{"compound": "a-InGaZnO₄ (cooling rate 3 K/ps)", "system": "Ga atom (bonded to 4 O; 3.56 Å from the defect) at an O vacancy holding two H (charge +2; as one H on metal and a hydroxyl; the missing O was bonded to 2 In and 1 Zn; nearest metals In at 2.1 Å, Zn at 2.1 Å, In at 2.2 Å, Ga at 2.9 Å and Zn at 3.4 Å)", "method": "DFT-r2SCAN", "remark": "such values missed their lab check; a learned potential made the glass", "quadrupole coupling C_Q of ⁷¹Ga [MHz]": 20.7, "field-gradient asymmetry η": 0.47}